Calculated properties

InGa2N3 (Cmc21), Eu on In's site
functional: r²SCAN with HSE06 band edges
unpaired electrons (charge 0): 6

Mg2SnS4 (Pnma), S on Sn's site
functional: r²SCAN with HSE06 band edges
unpaired electrons (charge +2): 0.00
unpaired electrons (charge 0): 0.00
unpaired electrons (charge -1): 1
unpaired electrons (charge -2): 0.00